1. tetragonal Zr2Sb (I4/mmm), (112) slab: r2SCAN surface energy σ 1.28 J/m²
2. orthorhombic TiNb2C (Cmmm), (021) slab: r2SCAN+rVV10 surface energy σ 2.72 J/m²
3. monoclinic Ta11IrSi24 (C2): r2SCAN ρ_calc 9.23 g cm⁻³, energy relative to competing phases 47 meV/atom, E_coh 6.17 eV per atom, density of states at the Fermi energy 0.25 per eV per atom
4. monoclinic In2SnSe4 (C2/m): r2SCAN+rVV10 ρ_calc 5.85 g cm⁻³, energy relative to competing phases 38 meV/atom, E_coh 3.38 eV per atom
5. orthorhombic Zr2TiN (Immm), (001) slab: BEEF-vdW, on RPBE's structures H adsorption energy (BEEF-vdW) -1.04 eV
6. monoclinic Ir4Al13 (C2/m): r2SCAN lowest E_f (antisite pair) 0.91 eV
7. monoclinic AcN2 (C2/c): r2SCAN K0 102 GPa
8. tetragonal Fe4Co5 (I4/mmm): r2SCAN K0 202 GPa
9. hexagonal SrIn2As2 (P63/mmc), (10-11) slab: r2SCAN surface energy σ 0.73 J/m²
10. monoclinic AuPO4 (C2/c): a search for surface states (r2SCAN) surface band gap (semilocal DFT) 2.01 eV
11. RbScO2 (P63/mmc), (10-12) surface: r2SCAN surface energy σ 0.71 J/m²
12. BaCo2Si2 (I4/mmm): r2SCAN K0 78 GPa
13. La12Sb3PO28 (C2/m): r2SCANh calculated Eg^SOC 4.11 eV, ρ_calc 6.51 g cm⁻³, energy relative to competing phases 82 meV/atom
14. Hf2ZrSnN (Cmcm), interstitial He: r2SCAN net spin moment change of the simulation cell after inserting one helium atom 0.00 μ_B
15. AlAsO4 (Pbcn): HSE06 calculated lowest direct bandgap 2.76 eV
16. hexagonal CdWN2 (P63mc): r2SCAN+rVV10 (remark: metallic, and in good metals electrons carry most of the heat) Debye average elastic wave velocity (vm) 3.13 km/s, highest acoustic velocity v_max over all propagation directions 6.29 km/s, slowest speed of sound in any crystal direction 1.95 km/s, characteristic acoustic impedance of the polycrystalline material 62.1 MRayl, Cahill minimum thermal conductivity κ_min at 300 K 1.05 W/mK
17. HfGeSe3 (Pnma), (001) surface: r2SCAN+rVV10 surface energy σ 0.17 J/m²
18. MgHf3N (Cmcm), interstitial C: r2SCAN binding energy of an extra carbon atom to the host lattice 0.83 eV, relaxation volume Ω_rel of an interstitial carbon atom 2.8 Å3, net spin moment change of the simulation cell after inserting one carbon atom 0.00 μ_B
19. hexagonal LaPt2B (P6222): r2SCAN formation energy -1.00 eV per atom
20. Gd2GaSn (Amm2), (113) surface: r2SCAN surface energy σ 1.13 J/m²
21. hexagonal Pd2Si (P-62m), (11-21) slab: r2SCAN r2SCAN energy change on adsorption of H2O without dissociation -0.38 eV
22. monoclinic ZrNi5B2 (P21/m): r2SCAN total magnetic moment per atom 0.00 μB/atom
23. tetragonal Y5Zn2Bi (I4/mcm): r2SCAN+rVV10 formation energy -0.51 eV per atom
24. rhombohedral Pb3(BO3)2 (R-3): r2SCAN+rVV10 total magnetic moment per atom 0.00 μB/atom
25. HfBi (P4/nmm), (001) surface: RPBE adsorption energy of atomic oxygen at the GGA-RPBE level 0.16 eV
26. orthorhombic Y2TiO5, start: r²SCAN: GW (G0W0 from r2SCAN) calculated band-gap energy 5.78 eV
27. hexagonal GdZnGe (P63/mmc), neutral point defect Vac_Zn: r2SCAN change in net spin moment caused by a single vacancy 0.25 μ_B
28. rhombohedral Fe2Co2Al (R-3m), (01-15) slab: RPBE adsorption energy of atomic oxygen at the GGA-RPBE level -0.451 eV
29. orthorhombic K3Hg8In3 (Immm), (001) slab: r2SCAN+rVV10 surface energy σ 0.50 J/m²
30. TiAl31Bi16Sb16 (C2): r2SCAN+rVV10 ρ_calc 5.25 g cm⁻³, energy relative to competing phases 57 meV/atom, E_coh 3.32 eV per atom
31. hexagonal Au2Ga2Sb (P63/mmc): r2SCAN atomic volume 21.0 A^3/atom
32. rhombohedral SnGe4Te4S (R3m): the study of doping limits (r2SCAN, against HSE06's band edges) n-type doping limit below the conduction band minimum 0.72 eV, p-type doping limit above the VBM -0.34 eV